First-principles data

DFT (r2SCAN) run on Cu5AuZn4 (space group No. 123) finished: Cu 3d contribution to N(EF) in states per eV per Cu atom = 0.074, Au 5d contribution to N(EF) in states per eV per Au atom = 0.081, Zn 3d contribution to N(EF) in states per eV per Zn atom = 0.007
DFT (r2SCAN) run on V7Fe (space group I4/mmm) finished: worst-axis ρ0λ = 15.8 ×10⁻¹⁶ Ω m²
r2SCAN+U run on NaLiCuF4 (space group No. 74) finished: E_form = -2.54 eV/atom
DFT (r2SCAN) run on MnFeNiSi (space group F-43m) finished: density of states at the Fermi level = 0.30 per eV per atom